Simulation summary

cubic BN (F-43m) with C on 1.56% of the B sites (1.3×10²¹ cm⁻³), periodic array of neutral dopants, at the undoped r2SCAN lattice, site symmetry 3m, no spin-orbit coupling by r2SCAN (remark: not checked against measurements) => mean energy of the minority-spin C p level in the conduction band (above the valence band edge) 5.30 eV, bottom of the minority-spin C p level in the conduction band (above the valence band edge) 5.08 eV, top of the minority-spin C p level in the conduction band (above the valence band edge) 5.43 eV, filling of the minority-spin C p level in the conduction band 0.0 %, share on C of the minority-spin C p level in the conduction band 36 %